Task: estimate the r2SCAN result for Ba2AgSi3 (space group Fmmm).
Answer: energy of formation -0.52 eV per atom

Task: estimate the r2SCAN result for Sc2Mg2Hf3 (space group Cmmm).
Answer: states at the Fermi level per eV per atom of its element (Sc 3d) 1.59 and states at the Fermi level per eV per atom of its element (Hf 5d) 0.96

Task: estimate the r2SCAN result for RbTlCO3 (space group C2/m).
Answer: field gradient Vzz (C) 2.96 ×10²¹ V/m² and field gradient's asymmetry (C) 0.26

Task: estimate the r2SCAN result for SmEr3S6 (space group P21/m).
Answer: electron mass (along b) 0.40 m_e, electron mass (at 8° from the normal to the ab plane) 0.91 m_e and electron mass (at 8° from a) 1.6 m_e

Task: estimate the r2SCAN result for Mg2Zn2Ga (space group Immm).
Answer: mean Bader charge (Mg) 1.51 e, mean Bader charge (Zn) -1.07 e and mean Bader charge (Ga) -0.90 e

Task: estimate the r2SCAN+rVV10 result for Li3YPu2Te6 (space group C2/m).
Answer: nearest neighbours (Li–Te) 3.02 Å, nearest neighbours (Y–Te) 3.08 Å and nearest neighbours (Pu–Te) 3.13 Å

Task: estimate the r2SCAN result for Ce2Rh2Ga (space group P-1).
Answer: electrons per atom (filled shells, Ga 4s) 1.1, band centre from the Fermi level (filled shells, Ga 4s) -6.84 eV, electrons per atom (filled shells, Ga 4p) 2.0 and band centre from the Fermi level (filled shells, Ga 4p) -2.50 eV

Q: What does r2SCAN give for LaPaSi2O8 (space group I-4m2)?
A: The nearest neighbours (Si–O) is 1.63 Å, the nearest neighbours (Pa–O) is 2.30 Å and the nearest neighbours (La–O) is 2.39 Å.